{"formula": "4H-SiC (P63mc) with N on 2.78% of the Si sites (1.3×10²¹ cm⁻³)", "case": "periodic array of neutral dopants, site beside 4 C (quasi-cubic), at the undoped r2SCAN lattice, site symmetry m, no spin-orbit coupling", "xc": "LAK on r²SCAN geometries", "remark": "not checked against measurements; another form is close in energy, and other methods may prefer it; the valence band edge is ill-defined", "calculated mean energy of the minority-spin N p level in the gap (above the valence band edge) [eV]": 2.36, "calculated bottom of the minority-spin N p level in the gap (above the valence band edge) [eV]": 2.22, "calculated top of the minority-spin N p level in the gap (above the valence band edge) [eV]": 2.54, "filling of the minority-spin N p level in the gap [%]": 0.0, "share on N of the minority-spin N p level in the gap [%]": 29}
{"formula": "4H-SiC (P63mc) with N on 6.25% of the Si sites (3.0×10²¹ cm⁻³)", "case": "periodic array of neutral dopants, site beside 4 C (quasi-cubic), at the undoped r2SCAN lattice, site symmetry m, no spin-orbit coupling", "xc": "r²SCAN", "remark": "not checked against measurements; another form is close in energy, and other methods may prefer it; the valence band edge is ill-defined", "calculated mean energy of the minority-spin N p level in the gap (above the valence band edge) [eV]": 1.73, "calculated bottom of the minority-spin N p level in the gap (above the valence band edge) [eV]": 1.33, "calculated top of the minority-spin N p level in the gap (above the valence band edge) [eV]": 2.15, "filling of the minority-spin N p level in the gap [%]": 0.0, "share on N of the minority-spin N p level in the gap [%]": 40}